Simulation summary

[DFT-r2SCAN] tetragonal dizinc stannate (P4₁22, no. 91), P substituting for Sn: Bader charge of the P atom in charge state +1 = 3.64 e